Simulation summary

[r2SCAN+rVV10] amorphous Si3N4 with 4.3 NH2 and 4.3 NH per nm², reaction C4H7O2* + H* → C3H8 + CO2* at a full inhibitor layer of butanoic acid (bound by nPrCOOH + NH2* → C4H7O2* + NH3; 4.3 per nm²), 1.16 nm² cell (remark: one patch of a glass that a learned potential made; the slab has a lower form): Bader charge of the reacting N atom at the transition state = -2.13 e, Bader charge of the reacting H atom at the transition state = 0.20 e